r2SCAN run on cubic Y₂O₃, Ge_Y-Ge_Y pair finished: lowest energy found relative to the nearest pair (charge +2, 5.31 Å apart) = 0.70 eV, lowest energy found relative to the nearest pair (charge +2, 5.35 Å apart) = 0.51 eV
r2SCAN+rVV10 with HSE06 band edges run on Ga4Sb3As [I-42m], As on Sb's site, site 4d at 0 0.5 0.25, in the growth that favours it most finished: formation energy with Fermi level at valence band top (charge 0) = 0.06 eV
HSE06 run on brownmillerite-type Ca₂Al₂O₅, V_O, Wyckoff position 8c at (0.01, 0.75, 0.24) (remark: further charges may be stable) finished: zero phonon line (hole capture at charge +1) = 3.02 eV, relaxation energy (hole capture at charge +1) = 1.43 eV, mean phonon energy (hole capture at charge +1) = 67 meV, lower bound on the Huang Rhys factor (hole capture at charge +1) = 21.4, classical barrier to nonradiative capture (hole capture at charge +1) = 0.44 eV, emission peak if radiative (hole capture at charge +1) = 1.59 eV
r2SCAN+rVV10 with HSE06 band edges run on defect chalcopyrite ZnGa₂Te₄, Li_Zn, at the chemical potential limit most favorable to the defect finished: formation energy with Fermi level at valence band top (charge 0) = 0.82 eV, formation energy with Fermi level at valence band top (charge -1) = 0.87 eV
r2SCAN with HSE06 band edges run on CaZrV₂O₈ [No. 119], La_Ca (remark: further charges may be stable) finished: emission width at 300 K (hole capture at charge 0) = 0.72 eV
HSE06 run on HfZrO₄ [No. 7], La_Hf-Mg_Hf pair, ordered alloy structure (remark: the host may rearrange around La_Hf–Mg_Hf(+1)) finished: net spin moment (charge +1) = 2 μB
r2SCAN+rVV10 with HSE06 band edges run on Ca3In2As4 [Pnnm], interstitial As, in the growth that favours it most (remark: further charges may be stable) finished: formation energy with Fermi level at valence band top (charge +1) = 1.70 eV, formation energy with Fermi level at valence band top (charge 0) = 2.10 eV, formation energy with Fermi level at valence band top (charge -1) = 2.36 eV
r2SCAN with HSE06 band edges run on ScAlTeO₆ [No. 163], V_O (remark: further charges may be stable) finished: emission width at 300 K (electron capture at charge +1) = 0.74 eV